MgY$_2$Au, (110)-oriented film, thickness ~8 Å, Cu replacing the outermost Au atoms by GGA-PBEsol (remark: doubtful) => density of states within about 0.2 eV of the Fermi energy 1.077 states/eV per atom
tetragonal Sn$_4$BiTe$_5$ [I4/m], (110) facet, film thickness 21.1 Å by GGA-PBEsol (remark: doubtful) => density of states within about 0.2 eV of the Fermi energy 0.467 states/eV per atom
tetragonal CaY$_4$Rh$_5$ [P4/mmm] by optB88-vdW => density of states within about 0.2 eV of the Fermi energy 0.445 states/eV per atom
hexagonal TiCoGe [P6$_3$mc] by DFT-LDA => density of states within about 0.2 eV of the Fermi energy 0.997 states/eV per atom
NiSe (nickel monoselenide), (0001)-oriented film, thickness ~8 Å, Te replacing the outermost Se atoms by r²SCAN => density of states within about 0.2 eV of the Fermi energy 0.771 states/eV per atom
CoTeS [P3m1], sheet, 1 layer by r2SCAN+rVV10 => density of states within about 0.2 eV of the Fermi energy 0.389 states/eV per atom
orthorhombic TiV$_2$Ir [Ama2] by MS0 => density of states within about 0.2 eV of the Fermi energy 0.733 states/eV per atom
orthorhombic Ti$_3$Ga [Pmmn], (100) facet, film thickness 9.2 Å by HISS => density of states within about 0.2 eV of the Fermi energy 0.532 states/eV per atom
trigonal CoSeS [P3m1], isolated sheet, 1L by r2SCAN+rVV10 => density of states within about 0.2 eV of the Fermi energy 0.528 states/eV per atom
monoclinic PdSnSe$_4$ [P2/m] by r2SCAN+rVV10 => density of states within about 0.2 eV of the Fermi energy 0.129 states/eV per atom
Sr4YTe5 [I4/m], (110) surface, 14.5 Å film by GGA-PBEsol => density of states within about 0.2 eV of the Fermi energy 0.306 states/eV per atom
tetragonal Mg$_2$PtSn [P4/mmm], (110) facet, film thickness 8.9 Å by WC (remark: doubtful) => density of states within about 0.2 eV of the Fermi energy 0.426 states/eV per atom
tetragonal La$_3$V$_2$N$_6$ [I4/mmm], (101) facet, film thickness 11.4 Å by HSEsol => density of states within about 0.2 eV of the Fermi energy 0.152 states/eV per atom
TiPt, (110)-oriented film, thickness: approx. 8 Å by r²SCAN => density of states within about 0.2 eV of the Fermi energy 0.739 states/eV per atom
tetragonal Nb$_8$In [I4/mmm] by GGA-PBEsol => density of states within about 0.2 eV of the Fermi energy 1.030 states/eV per atom, G$_H$ 40.84 GPa, aggregate Young's modulus Y (VRH) 113.5 GPa, elastic constant C$_{11}$ 207.7 GPa, elastic constant C$_{12}$ 164.5 GPa, elastic constant C$_{13}$ 134.2 GPa
Mg$_2$Eu, (10$\bar{1}$0)-oriented film, thickness ~11 Å, Sr replacing the outermost Eu atoms by BEEF-vdW => density of states within about 0.2 eV of the Fermi energy 0.972 states/eV per atom, spin polarization near E$_F$ 9.97 %, largest atomic spin magnetic moment 6.683 Bohr magnetons